LaNiO6Br (P312), ↑↑↓ spin order by revPBE0 (remark: doubtful: the k-mesh, or the interpolation on it, may be too coarse) => relative energy E_rel (ferromagnetic start = 0) -7.766 meV per Ni atom